Calculated properties

Crystal & Symmetry & Functional & Magnetic moment [μB/atom] \\
\hline
VMnB$_3$ & Cmcm & r2SCAN meta-GGA & 0.00 \\
ordered Rb$_{0.5}$Na$_{3.5}$CoO$_3$ & C2/m & r2SCAN meta-GGA & 0.00 \\
Pu$_2$Pt$_4$GaSi$_3$ & P$\bar{4}$m2 & r2SCAN meta-GGA & 0.00 \\
BaSrZn & I4mm & r2SCAN meta-GGA & 0.04 \\
CrFeCo2 & P4/mmm & r2SCAN meta-GGA & 0.46 \\
Sr2MnInSe5 & Cmc21 & r2SCAN+rVV10 & 0.44 \\
Na$_2$CoO$_3$ & C2/m & r2SCAN+U & 0.00 \\
AgCdFeF$_6$ & P4$_2$nm & r2SCAN+U & 0.00 \\
Y$_2$Fe$_6$Co$_6$P$_7$ & P$\bar{6}$ & r2SCAN meta-GGA & 0.18 \\
V$_3$Ru$_4$Ga & Pmmm & r2SCAN meta-GGA & 0.17 \\
NiAsSe & P2$_1$/c & r2SCAN meta-GGA & 0.06 \\
MnCo & R$\bar{3}$m & r2SCAN meta-GGA & 0.00 \\
C$_{17}$H$_{15}$ClCuN$_2$O$_2$ & P$\bar{1}$ & r2SCAN+rVV10 & 0.00 \\
CaMnAl$_{11}$ & C2/m & r2SCAN meta-GGA & 0.00 \\
CrRhIr$_2$ & Ama2 & r2SCAN meta-GGA & 0.00 \\
Ni$_3$VTe$_4$ & P$\bar{4}$3m & r2SCAN meta-GGA & 0.30 \\
Mg$_3$NpZr$_2$N$_6$ & C2/m & r2SCAN meta-GGA & 0.00 \\
MnCrS$_4$ & C2/m & r2SCAN+rVV10 & 0.86 \\
K6Co2O7 & P21/c & r2SCAN+U & 0.00 \\
NaTi$_4$O$_8$ & P$\bar{1}$ & r2SCAN+U & 0.08 \\
Mg$_2$NiRhP$_2$ & Ibam & r2SCAN meta-GGA & 0.00 \\
NaAm$_2$S$_3$ & Immm & r2SCAN meta-GGA & 2.17 \\
Gd$_2$Pd$_2$In & P4/mbm & r2SCAN meta-GGA & 0.00 \\
VO(SeO4) & C2/c & r2SCAN meta-GGA & 0.00 \\